Crystal  Case  Method  Remark  Shift of the vacuum level by the adsorbate (relative to the adsorbate-free surface) [eV]
β-Si₃N₄(0001) (6.0 NH₂/nm², 6.0 NH/nm²)  adsorbed product of the step N-W(NtBu)2(NMe2)* + NH3 → N-W(NtBu)2(NH2)* + HNMe2 (earlier: W(NtBu)2(NMe2)2 binds at N-H and loses NMe2 as HNMe2), coverage 0.67 per nm²  r2SCAN on r2SCAN+rVV10 geometries  the product may have lower forms  0.09
hydroxylated monoclinic HfO2(-111), with 2.3 terminal OH, 2.3 bridging OH and 2.3 H2O per nm²  intact adsorbed acetic acid, coverage 0.76 per nm²  r2SCAN on r2SCAN+rVV10 geometries  at best metastable, as a reacted form is lower  -0.39
bare Ge(100), with buckled dimers (p(2×2))  intact adsorbed HfI4, coverage 0.78 per nm²  r2SCAN on r2SCAN+rVV10 geometries  -  -0.11
α-cristobalite SiO2(101) with 4.9 single silanols per nm²  adsorbed product of the step O-Co(C5H5)* + H2O2 → O-Co(OOH)* + CpH (earlier: CoCp2 binds at O-H and loses Cp as CpH), coverage 0.61 per nm²  r2SCAN on r2SCAN+rVV10 geometries  the product may have lower forms  0.15
anatase TiO₂(001) hydroxylated to 4.7 terminal OH groups/nm²  reacted HNMe2 (turned into C2H8N (with H from the slab, with no bond to the surface)), coverage 0.78 per nm²  r2SCAN on r2SCAN+rVV10 geometries  the real surface's full reconstruction is left out; other products may be lower  -1.17
bare GaAs(110) surface  intact adsorbed GaEt3, coverage 0.74 per nm²  r2SCAN on r2SCAN+rVV10 geometries  at best metastable, as a reacted form is lower  -0.21